Calculated properties

[r2SCAN+rVV10] a-Si3N4 with an areal density of 4.3 per nm² for NH2 and 4.3 per nm² for NH, reaction N-H* + SiMe(NMe2)3 → N-SiMe(NMe2)2* + HNMe2 (SiMe(NMe2)3 = tris(dimethylamino)(methyl)silane), 1.16 nm² periodic slab model (remark: one patch of a glass that a learned potential made; the slab has a lower form): Bader charge of the reacting H atom at the transition state = 0.50 e, Bader charge of the reacting Si atom at the transition state = 3.09 e